When a sheet of TiSe2 (two layers, parallel, Se over a deeper Se) is calculated with optB88-vdW, the DOS within ~0.2 eV of EF is 0.282 states/eV per atom.
We ran DFT (LDA) on a two-dimensional crystal of B2CTe (parallel-stacked bilayer, B on top of Te) and found that its DOS within ~0.2 eV of EF is 0.225 states/eV per atom.
We ran PBE+D3(BJ) on a sheet of TaS2 and found that its DOS within ~0.2 eV of EF is 0.746 states/eV per atom.
When a two-dimensional crystal of HfSTe (parallel-stacked bilayer, Te on top of Hf) is calculated with DFT (LDA), the DOS within ~0.2 eV of EF is 0.234 states/eV per atom.
We ran LDA (VWN) on a two-dimensional crystal of VSSe (bilayer, 180° twist, Se on top of V) and found that its DOS within ~0.2 eV of EF is 0.837 states/eV per atom and its largest local spin magnetic moment μ_spin is 0.000 μB.
We ran LDA (VWN) on a two-dimensional crystal of ZrTe2 (zirconium(IV) telluride) (parallel-stacked bilayer with Te directly above non-interfacial Te) and found that its DOS within ~0.2 eV of EF is 0.327 states/eV per atom.
When a sheet of SnTe2 (two layers, turned 180°, Te over Sn) is calculated with DFT (LDA) (remark: doubtful), the DOS within ~0.2 eV of EF is 0.531 states/eV per atom.
When a sheet of NbS2 (two layers, turned 180°, S over S) is calculated with DFT-r2SCAN, the DOS within ~0.2 eV of EF is 0.840 states/eV per atom.
We ran DFT-PBE on a two-dimensional crystal of SnSeTe (2L, θ = 180°, Te atop Te) and found that its DOS within ~0.2 eV of EF is 0.283 states/eV per atom.
We ran rev-vdW-DF2 on a two-dimensional crystal of HgGeSe2 (bilayer, 180° twist, Se above a hollow site) and found that its DOS within ~0.2 eV of EF is 0.192 states/eV per atom and its interlayer binding energy of the bilayer is 0.367 J m⁻².
When a two-dimensional crystal of NbNI (2L, θ = 180°, I atop I) is calculated with PBE+D3(BJ), the DOS within ~0.2 eV of EF is 0.559 states/eV per atom and the interlayer binding energy of the bilayer is 0.401 J m⁻².
We ran r²SCAN+D3(BJ) on a sheet of Ti2Te2P and found that its DOS within ~0.2 eV of EF is 0.401 states/eV per atom.
When a sheet of NbSeTe (two layers, parallel, Se over Te) is calculated with PBE+D3(BJ), the DOS within ~0.2 eV of EF is 1.035 states/eV per atom and the interlayer binding energy of the bilayer is 0.405 J m⁻².
We ran DFT (LDA) on a two-dimensional crystal of GeSb2Se4 (parallel-stacked bilayer with Se directly above non-interfacial Se) and found that its DOS within ~0.2 eV of EF is 0.102 states/eV per atom and its interlayer binding energy of the bilayer is 0.298 J m⁻².
We ran optB88-vdW on a two-dimensional crystal of Pt3Se4Te2 (bilayer, 180° twist, Se on top of Te) (remark: doubtful) and found that its DOS within ~0.2 eV of EF is 0.266 states/eV per atom.
When a two-dimensional crystal of VS2 (vanadium(IV) sulfide) (bilayer, 180° twist, S on top of V) is calculated with DFT (LDA), the DOS within ~0.2 eV of EF is 0.893 states/eV per atom, the spin polarization P close to the Fermi level is -9.09 % and the largest local spin magnetic moment μ_spin is 0.271 μB.
When a two-dimensional crystal of TaSe2 (tantalum(IV) selenide) (bilayer, 180° twist, Se on top of Ta) is calculated with DFT-PBE, the DOS within ~0.2 eV of EF is 0.802 states/eV per atom.
We ran DFT-r2SCAN on a two-dimensional crystal of TaSTe and found that its DOS within ~0.2 eV of EF is 0.726 states/eV per atom.
When a two-dimensional crystal of IrO2 (iridium(IV) oxide) (parallel-stacked bilayer with O directly above non-interfacial O) is calculated with r²SCAN+D3(BJ), the DOS within ~0.2 eV of EF is 0.840 states/eV per atom and the interlayer binding energy of the bilayer is 0.386 J m⁻².
When a two-dimensional crystal of AuInSe2 (bilayer, 180° twist, Au on top of In) is calculated with PBE+D3, the DOS within ~0.2 eV of EF is 0.134 states/eV per atom.
When a sheet of HfSeTe (two layers, parallel, Te over Se) is calculated with PBE+rVV10L, the DOS within ~0.2 eV of EF is 0.218 states/eV per atom.
We ran DFT (LDA) on a sheet of Pt2STe (two layers, turned 180°, S over Pt) and found that its DOS within ~0.2 eV of EF is 0.546 states/eV per atom.
We ran DFT (LDA) on a two-dimensional crystal of NbSe2 (niobium(IV) selenide) and found that its DOS within ~0.2 eV of EF is 0.867 states/eV per atom.
We ran DFT-PBEsol on a sheet of GeBi2SeTe3 (two layers, parallel, Te over Se) (remark: doubtful) and found that its DOS within ~0.2 eV of EF is 0.069 states/eV per atom.
When a two-dimensional crystal of PtTe (parallel-stacked bilayer, Te on top of Pt) is calculated with rev-vdW-DF2, the DOS within ~0.2 eV of EF is 0.569 states/eV per atom and the interlayer binding energy of the bilayer is 0.463 J m⁻².
When a two-dimensional crystal of HfTe2 (hafnium(IV) telluride) (parallel-stacked bilayer with Te directly above non-interfacial Te) is calculated with DFT-PBEsol, the DOS within ~0.2 eV of EF is 0.275 states/eV per atom.
When a sheet of GaSb (two layers, turned 180°, Sb over Sb) is calculated with r²SCAN+D3(BJ), the DOS within ~0.2 eV of EF is 0.392 states/eV per atom and the interlayer binding energy of the bilayer is 0.351 J m⁻².
When a two-dimensional crystal of VTeSe (bilayer, 180° twist, Se on top of V) is calculated with vdW-DF (remark: doubtful), the DOS within ~0.2 eV of EF is 0.265 states/eV per atom and the spin polarization P close to the Fermi level is -28.84 %.
We ran PBE+D3(BJ) on a sheet of PtNiSe2 (two layers, turned 180°, Se over Ni) and found that its DOS within ~0.2 eV of EF is 0.608 states/eV per atom and its interlayer binding energy of the bilayer is 0.704 J m⁻².
We ran DFT (LDA) on a sheet of FeBr2 (two layers, turned 180°, Br over a deeper Br) and found that its DOS within ~0.2 eV of EF is 0.874 states/eV per atom, its spin polarization P close to the Fermi level is -99.99 %, its largest local spin magnetic moment μ_spin is 3.479 μB and its interlayer binding energy of the bilayer is 0.167 J m⁻².